{"formula": "F-43m BP(110) on Pm-3m CsPbCl3(110)", "xc": "r2SCAN+rVV10", "work of separation W_sep [J/m^2]": 0.617, "smallest cross-interface atomic separation [angstrom]": 1.94, "interfacial dipole shift [eV]": 0.817}
{"formula": "Ibam Ba2ZnBi2(110) on I-42d CuInSe2(101)", "xc": "r2SCAN+rVV10", "work of separation W_sep [J/m^2]": 0.802, "smallest cross-interface atomic separation [angstrom]": 2.76, "interfacial dipole shift [eV]": -2.75}
{"formula": "In3Ni on amorphous Al2O3", "xc": "r2SCAN with HSE06 band edges", "remark": "a learned potential made the glass; doubtful", "p-SBH [eV]": 4.34}
{"formula": "film of PtCoO2(01-12) [R-3m] on ZnRh2O4(110) [Fd-3m]", "xc": "r2SCAN+rVV10", "smallest cross-interface atomic separation [angstrom]": 1.93, "interfacial dipole shift [eV]": 0.157}
{"formula": "film of Pd2Si(10-10) [P-62m] on AlGaN2(010) [Pmc21] [wurtzite (10-10)]", "xc": "r2SCAN+rVV10", "remark": "this method failed a lab check: work of separation", "work of separation W_sep [J/m^2]": 2.23}
{"formula": "P-3m1 Pr2O2Se(01-11) on I-42d AgAlSe2(110)", "xc": "r2SCAN+rVV10 with HSE06 band edges", "remark": "4f levels left out", "valence band lineup (Pr2O2Se measured from AgAlSe2) [eV]": 0.202, "conduction band lineup (Pr2O2Se measured from AgAlSe2) [eV]": 0.892}
{"formula": "film of ScNi2(110) [Fd-3m] on Ru(10-11) [P63/mmc], coincidence cell 2", "xc": "r2SCAN+rVV10", "work of separation W_sep [J/m^2]": 4.61, "smallest cross-interface atomic separation [angstrom]": 2.31, "contact potential difference [eV]": -0.763}
{"formula": "Ta/In2AsP(110) interface", "xc": "r²SCAN", "interface energy per unit area [J/m^2]": -0.147}
{"formula": "GeS(100) [Pnma]/CaB2O4(101) [Pbcn]", "xc": "r2SCAN+rVV10 with HSE06 band edges", "valence band lineup (GeS measured from CaB2O4) [eV]": 3.57, "conduction band lineup (GeS measured from CaB2O4) [eV]": -1.96}
{"formula": "Hf/InGaAs2(001) interface", "xc": "r2SCAN with HSE06 band edges", "remark": "this method failed a lab check: a barrier's change between two contacts on one III–V crystal; this method failed a lab check: a barrier's change between two nitrides or other such compounds on Si or Ge", "n-SBH [eV]": -0.156, "p-SBH [eV]": 0.675}
{"formula": "film of GaN(110) [F-43m] on SrN2O6(110) [Pa-3]", "xc": "r2SCAN+rVV10", "work of separation W_sep [J/m^2]": 0.642, "smallest cross-interface atomic separation [angstrom]": 2.12, "interfacial dipole shift [eV]": 0.451}
{"formula": "Pm-3m YB6(111) on P63/mmc Ru(0001)", "xc": "r2SCAN+rVV10", "work of separation W_sep [J/m^2]": 3.48, "smallest cross-interface atomic separation [angstrom]": 2.13, "contact potential difference [eV]": -0.790}
{"formula": "Fm-3m Pb(100) on Fddd SrN6(113), fit 2", "xc": "r2SCAN+rVV10", "smallest cross-interface atomic separation [angstrom]": 2.78, "interfacial dipole shift [eV]": 0.328}
{"formula": "tetragonal OPb2Sc4", "sg": "I4/mmm, no. 139", "xc": "r²SCAN", "maximum on-site magnetic moment [μB]": 0.28, "saturation magnetization [T]": 0.14, "absolute DOS spin polarization at E_F [%]": 47, "magnetic energy difference ΔE = E_other − E_FM (lowest-energy other order) [meV per magnetic atom]": 21}
{"formula": "NaLuS2(0001) [R-3m]/MgBr2(0001) [P-3m1]", "xc": "r2SCAN+rVV10 with HSE06 band edges", "valence band lineup (NaLuS2 measured from MgBr2) [eV]": 4.33, "conduction band lineup (NaLuS2 measured from MgBr2) [eV]": 2.11}
{"formula": "film of FeSi(100) [P213] on Hf2N2S(0001) [P-3m1]", "xc": "r2SCAN+rVV10", "work of separation W_sep [J/m^2]": 2.48, "smallest cross-interface atomic separation [angstrom]": 1.84, "interfacial dipole shift [eV]": -0.290}
{"formula": "Ga2O3(01-12) [R-3c]/Mg2SiO4(010) [Pnma]", "xc": "r2SCAN+rVV10 with HSE06 band edges", "valence band lineup (Ga2O3 measured from Mg2SiO4) [eV]": -0.375, "conduction band lineup (Ga2O3 measured from Mg2SiO4) [eV]": -2.52}
{"formula": "film of SrMg2Sb2(10-11) [P-3m1] on AlSb(110) [F-43m]", "xc": "r2SCAN+rVV10", "work of separation W_sep [J/m^2]": 0.384, "smallest cross-interface atomic separation [angstrom]": 2.77, "interfacial dipole shift [eV]": -1.18}
{"formula": "film of TaNi3(010) [Pmmn] on HfO2(111) [Fm-3m]", "xc": "r2SCAN+rVV10", "remark": "this method failed a lab check: work of separation", "work of separation W_sep [J/m^2]": 2.11}
{"formula": "amorphous Be0.4Mg0.6O on top of GaN", "xc": "r2SCAN with hybrid band edges", "remark": "a learned potential made the glass", "valence band offset (VBO, barrier for holes) [eV]": 1.75}
{"formula": "Fm-3m Al(100) on F-43m ScPtSb(100)", "xc": "r2SCAN+rVV10 with HSE06 band edges", "remark": "this method failed a lab check: a barrier's change between two metals on one substrate", "n-SBH [eV]": 0.870, "p-SBH [eV]": -0.0931}
{"formula": "CaSO4(001) [Cmcm] with a PtSe2(0001) [P-3m1] overlayer", "xc": "r2SCAN+rVV10 with HSE06 band edges", "remark": "this method failed a lab check: a barrier's change between two metals on one substrate", "n-SBH [eV]": 4.52, "p-SBH [eV]": 3.70}
{"formula": "film of ThRh3(110) [Pm-3m] on TlBr(110) [Pm-3m]", "xc": "r2SCAN+rVV10", "smallest cross-interface atomic separation [angstrom]": 2.51, "interfacial dipole shift [eV]": 0.0605}
{"formula": "Ba4Ta2O9(0001) [P63/m]/CuGaS2(101) [I-42d]", "xc": "r2SCAN+rVV10 with HSE06 band edges", "valence band lineup (Ba4Ta2O9 measured from CuGaS2) [eV]": -0.689, "conduction band lineup (Ba4Ta2O9 measured from CuGaS2) [eV]": 2.73}
{"formula": "CsBr(110) [Pm-3m]/Ta3N5(001) [Cmcm]", "xc": "r2SCAN+rVV10 with HSE06 band edges", "valence band lineup (CsBr measured from Ta3N5) [eV]": -1.92, "conduction band lineup (CsBr measured from Ta3N5) [eV]": 1.42}
{"formula": "film of CuMnAs(110) [P4/nmm] on TiSe2(0001) [P-3m1]", "xc": "r2SCAN+rVV10", "work of separation W_sep [J/m^2]": 1.01, "smallest cross-interface atomic separation [angstrom]": 2.43, "contact potential difference [eV]": -1.35}
{"formula": "BaMgF4(010) [Cmc21] with a Nb(110) [Im-3m] overlayer", "xc": "r2SCAN+rVV10 with HSE06 band edges", "remark": "this method failed a lab check: a barrier's change between two metals on one substrate", "n-SBH [eV]": 2.09, "p-SBH [eV]": 7.37}
{"formula": "R-3m RbPrSe2(10-14) on Pnma Ca2Si(100)", "xc": "r2SCAN+rVV10", "work of separation W_sep [J/m^2]": 0.917, "smallest cross-interface atomic separation [angstrom]": 2.76, "interfacial dipole shift [eV]": 0.293}
{"formula": "P63/mmc Tc(10-10) on I4/mmm Ba4Sb2O(001)", "xc": "r2SCAN+rVV10", "smallest cross-interface atomic separation [angstrom]": 2.60, "interfacial dipole shift [eV]": 2.15}
{"formula": "Pt(111) on Mg-ended KMgF3(001) (cubic perovskite structure)", "xc": "r2SCAN+rVV10 with HSE06 band edges", "n-SBH [eV]": 5.66}
{"formula": "SrBi2Ta2O9(100) [Cmc21] with a HfSiS(001) [P4/nmm] overlayer", "xc": "r2SCAN+rVV10 with HSE06 band edges", "remark": "this method failed a lab check: a barrier's change between two metals on one substrate", "n-SBH [eV]": 0.342, "p-SBH [eV]": 3.39}
{"formula": "amorphous ZrO2 with a LaSi overlayer", "xc": "r²SCAN", "remark": "a learned potential made the glass", "work function of the separated electrode [eV]": 2.70, "unrelaxed work of separation [J/m^2]": 3.15}